First-principles data

rev-vdW-DF2 gives Pt_W in 2H-tungsten diselenide (dopant: Pt, 25%) a computed gap between filled and empty levels of 0.000 eV.